Simulation summary

crystal  space group  system  theory  remark  result
a shorted capacitor of wurtzite Al0.67Sc0.33N (0001) between Pt(111) electrodes  -  8 cation planes thick, ordered alloy with zigzag chains of the rarer cation, fcc Pt strained to fit the film, single domain, with 1/3 F added for each outermost cation at its top interface, polarized away from the top interface, planes counted from the interface that the polarization points away from  r2SCAN+rVV10  not checked against measurements; an interface reacted  average Bader charge of the cations in cation plane 1 2.24 e; average Bader charge of the cations in cation plane 2 2.23 e; average Bader charge of the cations in cation plane 3 2.22 e; average Bader charge of the cations in cation plane 4 2.23 e; average Bader charge of the cations in cation plane 5 2.23 e; average Bader charge of the cations in cation plane 6 2.23 e
BAs (F-43m) with Ge replacing 1.56% of the As atoms (5.7×10²⁰ cm⁻³)  -  neutral dopants arranged periodically, fixed undoped r2SCAN cell, without spin-orbit interaction  HSE06 on r2SCAN geometries  not checked against measurements  shift of the valence band maximum on doping, referenced to the host atomic cores 0.114 eV; remaining spectral weight at the top of the valence band 96 %; Ge contribution to the valence band maximum 2.9 %; change in CBM energy due to doping, with the host atom cores as reference 0.038 eV; retained spectral weight at the conduction band minimum (CBM) 99 %; CBM weight on Ge 0.5 %
low-density amorphous InGaZnO4 (5.24 g/cm³)  -  O atom (bonded to 2 Ga and 1 Zn; 2.77 Å from the defect) at an O vacancy (charge +2; the missing O was bonded to 1 In, 1 Ga and 1 Zn; nearest metals Zn at 1.8 Å, In at 2.3 Å, Ga at 2.5 Å, Ga at 3.5 Å and In at 4.0 Å)  r²SCAN  not checked against measurements; a learned potential made the glass; includes a lasting rearrangement of the glass; without the cell's charged background, about 0.2 eV higher per unit of positive charge; with the core hole its sign may differ  initial-state O 1s core-level binding energy shift relative to the O average in the defect-free film 0.13 eV; initial-state O 1s core-level binding energy shift relative to the same atom in the defect-free structure -0.05 eV
H diffusion along the Σ7 (21-30)[0001] symmetric tilt grain boundary in hcp Ru  -  -  GGA-PBEsol  the same calculation in r2SCAN missed its lab check  total activation energy for diffusion along [0001] 0.20 eV; total activation energy for diffusion along [4-510] 1.07 eV; activation energy in the easiest direction minus the bulk value -0.38 eV; lowest grain-boundary diffusion activation energy relative to bulk, including the segregation energy -0.70 eV
bare GaAs(110)  -  Cl atom (in Cl3Ti; bonded to Ti; one of 3 alike) of the adsorbed product of the step TiCl4 → TiCl3* + Cl*, coverage 0.74 per nm²  r2SCAN ΔSCF on r2SCAN+rVV10 geometries  its lab check passed, but had no case like this; the product may have lower forms; less sure, as electrons probably drifted into a level that the hole pulls down  Cl 2p3/2 binding energy (referenced to the vacuum level of the adsorbate-free surface, calibrated to one measured line) 204.38 eV
TaSi2  P6222  free-standing 1.61 nm thick (10-10) film, 23 atomic layers, both faces Si-terminated and cut 0.66 Å above the next Si layer, 300 K, current along [0001]  PBEsol on rescaled r2SCAN geometries  not checked against measurements  width-normalised ballistic conductance for a chemical potential shift of -0.2 eV 4.04 G₀/nm; width-normalised ballistic conductance for a chemical potential shift of -0.1 eV 4.84 G₀/nm; width-normalised ballistic conductance for a chemical potential shift of +0.1 eV 5.57 G₀/nm; width-normalised ballistic conductance for a chemical potential shift of +0.2 eV 4.71 G₀/nm
indium zinc oxide (amorphous, 2 In per 1 Zn)  -  Zn atom (bonded to 4 O; 2.58 Å from the defect) at an O vacancy (charge +2; the missing O was bonded to 2 In and 1 Zn; nearest metals In at 2.4 Å, Zn at 2.6 Å, In at 2.8 Å, In at 3.0 Å and In at 3.1 Å)  r²SCAN  not checked against measurements; a learned potential made the glass; without the cell's charged background, about 0.2 eV higher per unit of positive charge; with the core hole its sign may differ  initial-state Zn 1s core-level binding energy shift relative to the Zn average in the defect-free film 0.39 eV; initial-state Zn 1s core-level binding energy shift relative to the same atom in the defect-free structure 0.28 eV
wurtzite GaN  P63mc  In on Ga's site next to interstitial H, charge -1  r²SCAN  -  net atomic charge from Bader analysis for one Ga atom 3.5 Å from the center of the defect 1.61 e
hydroxylated In2O3 (bixbyite) (111), 3.4 bridging OH/nm^2  -  reaction O-SnBr3* + H2O → O-SnBr2(OH)* + HBr (co-reactant's ligand exchange; following O-H* + SnBr4 → O-SnBr3* + HBr; the grafted Sn is bonded to one O and one OH of the surface), cell cross-section 1.78 nm² parallel to the surface  r2SCAN+rVV10  -  net charge of the reacting Sn atom from Bader analysis of the transition state 2.21 e; net charge of the reacting Br atom from Bader analysis of the transition state -0.17 e; net charge of the reacting O atom from Bader analysis of the transition state -1.21 e; net charge of the reacting H atom from Bader analysis of the transition state 0.17 e
the reaction Co(CO)2* → Co(CO)* + CO* on Al/Co-terminated CoAl(110) precovered with 6.6 CO per nm²  -  0.91 nm² cell  optB88-vdW//rev-vdW-DF2  the same calculation in rev-vdW-DF2 missed its lab check on clean surfaces' barriers; the program warned about an electronic state; the layer rearranges into a higher form than its reference, and a lower one may exist  activation energy (E_a) relative to the adsorbed reactant state 0.80 eV
Ru(CH3NC(CH3)NCH2)(Me-amd)(CO)2 adsorbed on Al/Ru-terminated RuAl(110)  -  Me-amd: N,N'-dimethylacetamidinate  rev-vdW-DF2  -  minimum adsorbate–surface O–Ru distance 2.23 Å; C-H bond length of the adsorbed species 1.17 Å; largest C-N bond length inside the adsorbate 1.49 Å; C–C bond length in the adsorbate 1.51 Å; largest Ru-N bond length inside the adsorbate 2.23 Å; largest Ru-C bond length inside the adsorbate 2.06 Å
FE Hf0.5Zr0.5O2(001) (Pca2_1) between Si-terminated CoSi2(001) plates with no voltage across them  -  8 cation planes thick, ordered alloy, fluorite-type CoSi2 strained to fit the film, abrupt single-domain model, polarization counted from cubic fluorite, with 1 O added for each outermost cation at its top interface, polarized away from the top interface, planes counted from the interface that the polarization points away from  r2SCAN+rVV10  not checked against measurements; the electrode is strained by up to 5.1%  N(E_F) in cation plane 7 0.0033 per eV per cation; N(E_F) in cation plane 8 0.095 per eV per cation
rutile germania  -  Rh replacing Ge, net spin moment: 1 μB for charge 0, 0 μB for charge -1  r²SCAN  such values missed their lab check  full width at half maximum of the emission band at 0 K for hole capture at charge -1 0.54 eV
HfO2(-111) (monoclinic, clean surface)  -  C atom (in C4H10Ga; bonded to 3 H and C; 2.2 Å above the adsorbate-free surface's top heavy atom) of the adsorbed product of the step GaEt3 → GaEt2* + Et*, surface coverage 0.76 nm⁻²  PBEsol ΔSCF on r2SCAN+rVV10 geometries  its lab check passed, but had no case like this; the product may have lower forms  C 1s binding energy (referenced to the vacuum level of the adsorbate-free surface, calibrated to one measured line) 289.67 eV
a single Au adatom on Al(110)  -  -  transition-state theory on r2SCAN+rVV10  this method missed its lab check on barriers  single-path hopping rate in the second most favorable direction at 25 °C 6.6e-06 s⁻¹; single-path hopping rate in the second most favorable direction at 100 °C 0.023 s⁻¹; single-path hopping rate in the second most favorable direction at 250 °C 240 s⁻¹; single-path hopping rate in the second most favorable direction at 400 °C 42000 s⁻¹
molybdenum  Im-3m  O_i–S_Mo defect pair, 108-atom host supercell  RPBE on rescaled r2SCAN geometries  not checked against measurements; the interaction reaches far, so further shells and periodic images may matter  binding energy of the lowest-energy configuration found (positive = attractive) 1.702 eV
RhCl/RhSi(011) (MnP-type, b < a < c setting, Si-terminated) with 15.2 Si/nm² preadsorbed  -  1.58 nm² of surface per periodic cell  rev-vdW-DF2  the surface itself rearranges  minimum adsorbate–surface Rh–Si distance 2.33 Å; minimum adsorbate–surface Cl–Si distance 2.17 Å; Rh-Cl bond length of the adsorbed species 2.80 Å
monoclinic ZrO2  P21/c  Cr on Zr's site, charge 0, spin 1, about C1 symmetry, nucleus: Cr with 6 O at 1.79 to 2.33 Å, part of the defect and with the most spin  r2SCAN on HSE06 geometries  transition-metal guests' couplings missed their lab check; the orbital term is left out, and may be large; in a test radical the isotropic part was over 25% off the all-electron value  anisotropic hyperfine constant b of ⁵³Cr (A∥ = a + 2b) -11.7 MHz
free-standing (110) slab of tetragonal (P42/nmc) Hf0.5Zr0.5O2 with 8 cation layers  -  indices based on a 3.6 × 3.6 × 5.2 Å unit cell, layered Hf/Zr ordering, bare surfaces  r2SCAN+rVV10  not checked against measurements; it may have no barrier to the lower form; only metastable  energy relative to the most stable structure found for this film 115 meV per cation
wurtzite AlN  P63mc  Zn on Al's site next to Zn on Al's site, in its lowest form at each charge  r²SCAN  not checked against measurements  (0/-) CTL above the VBM 0.45 eV; pressure coefficient of the (0/-1) transition level relative to the valence band maximum 3 meV/GPa; d[E_C − ε(0/-1)]/dP 39 meV/GPa
zinc telluride  F-43m  Te monovacancy, net spin moment: 1 μB for charge +1, 0 μB for charge 0  HSE  one charge is never the lowest (negative U); such energies were too low in their lab check  vertical PL energy, conduction band electron captured by the defect at q = +1 0.38 eV; vertical optical transition energy for hole ionization at q = +1 1.87 eV
a single N adatom on Zr(0001)  -  -  GGA-PBEsol  the adatom is metastable, as it's lower once it enters or rearranges the surface  nearest-neighbour distance to Zr at the preferred adsorption site 2.03 Å; adatom height at the lowest-energy site, relative to the outermost atom of the clean surface 1.06 Å; adatom local spin magnetic moment, magnitude, by Hirshfeld analysis at the energetically most favorable site 0.00 Bohr magnetons
bulk ZnO (P63mc) in which manganese occupies 6.25% of the zinc positions (impurity density 2.6×10²¹ cm⁻³)  -  neutral dopants arranged periodically, fixed undoped r2SCAN cell, without spin-orbit interaction  TASK on r2SCAN geometries  not checked against measurements  impurity scattering potential for electrons (rms matrix element times cell volume) at q = 0.60 Å⁻¹ and 1.05 eV from the conduction band edge 29 eV Å³
reaction SiCl4* → SiCl3* + Cl* on Si-terminated PtSi(011) (axes b < a < c) precovered with 3.8 PF3 per nm²  -  1.58 nm² of surface per periodic cell  optB88-vdW//rev-vdW-DF2  the same calculation in rev-vdW-DF2 missed its lab check on clean surfaces' barriers; the layer has a lower arrangement that the search missed; the barrier may be too high, as the path starts above the reactants' lowest state; the surface itself rearranges; the layer rearranges into a higher form than its reference, and a lower one may exist  activation energy (E_a) relative to the adsorbed reactant state 1.04 eV; E_TS relative to the gas-phase reactant 0.51 eV
Al(CH3)2Cl adsorbed on Al-terminated Al3Ti(110) precovered with 6.4 I per nm²  -  1.4 nm² cell  rev-vdW-DF2  the surface itself rearranges; the layer rearranges into a lower form than its reference; an adsorbed state may be short-lived  adsorbate net charge from Bader charge analysis -0.08 e; ΔΦ (after minus before adsorption) -0.17 eV; highest harmonic wavenumber of the adsorbate 3022 1/cm
transition state of the gas-phase protolysis Pt(MeCp)(CH3)3 + CH3C(O)OH → Pt(CH3C(O)O)(CH3)3 + MeCpH  -  singlet path; MeCpH: 1-methylcyclopentadiene  ωB97X-D3(BJ)  -  bond-breaking Pt···C distance 2.38 Å; Pt–C Mayer BO (bond being broken) 0.68; bond-breaking H···O distance 1.24 Å; H–O Mayer BO (bond being broken) 0.43; Pt-O distance (forming bond) 2.18 Å; Mayer bond order (MBO) of the Pt–O bond being formed 0.35
initially bare Ir(100), after adsorbing 0.9 S per nm²  -  1.18 nm² cell  r2SCAN+rVV10  -  mean QTAIM (Bader) atomic charge in the starting surface, surface Ir subsequently bonded to 1 added S -0.06 e; avg. Bader partial charge, surface Ir carrying 1 added S, after modification 0.03 e; avg. Ir-Ir back bond length, surface before modification, intact bonds, surface Ir with 1 added S 2.673 Å; average length of the unbroken Ir–Ir back bonds after surface modification, for surface Ir atoms with 1 added S attached 2.697 Å
clean Pt(111)  -  ordered monolayer of the phosphonic acid C6H7O3P (R-PO(OH)2 → RPO3H* + ½ H2, R = phenyl)  rev-vdW-DF2  not checked against measurements; a small difference, which magnifies errors  differential reaction energy per molecule from 3.75 to 4.28 molecules/nm² (negative = favorable) -0.9 eV
the reaction CH2CHCH* → CH2CCH* + H* on Al/Rh-terminated RhAl(110) precovered with 5.9 Al(CH3) per nm²  -  1.01 nm² cell  optB88-vdW//rev-vdW-DF2  the same calculation in rev-vdW-DF2 missed its lab check on clean surfaces' barriers; an adsorbed state may be short-lived; the barrier may be far too high, as the path may not begin at the reactant's lowest pose; the layer rearranges into a higher form than its reference, and a lower one may exist; only an estimate, as no saddle converged  reverse activation barrier from the separately adsorbed products 0.79 eV
gallium zinc oxide (amorphous, 1 Ga per 2 Zn)  -  Zn atom (bonded to 4 O; 3.80 Å from the defect) at an O vacancy (charge +2; the missing O was bonded to 1 Ga and 2 Zn; nearest metals Zn at 2.0 Å, Ga at 2.0 Å, Zn at 2.2 Å, Ga at 3.2 Å and Zn at 3.2 Å)  r²SCAN  not checked against measurements; a learned potential made the glass; includes a lasting rearrangement of the glass; without the cell's charged background, about 0.2 eV higher per unit of positive charge; with the core hole its sign may differ  initial-state Zn 1s core-level binding energy shift relative to the Zn average in the defect-free film -0.23 eV; initial-state Zn 1s core-level binding energy shift relative to the same atom in the defect-free structure 0.03 eV
hydroxylated α-Al2O3(0001), with 15.3 bridging OH per nm²  -  intact adsorbed AlI3, coverage 0.73 per nm²  r2SCAN on r2SCAN+rVV10 geometries  -  adsorbate-induced vacuum level shift relative to the adsorbate-free surface 2.14 eV
amorphous InGaZnO_x (In/Ga/Zn molar ratio 3/1/1)  -  O atom (bonded to 3 In and 1 Ga at 2.02 to 2.58 Å), defect-free, melt-quenched sample 8  LAK on r2SCAN geometries  such values missed their lab check; a learned potential made the glass  ¹⁷O quadrupole coupling constant (C_Q) 3.74 MHz